Computed values

According to DFT (r2SCAN), Ta6FeAlGa intermetallic (P-6) (remark: doubtful: the cell and its end members may not have kept one structure) has an energy of mixing from Ta6FeAl2 and Ta6FeGa2 in the P-62m structure of 0.362 meV/atom.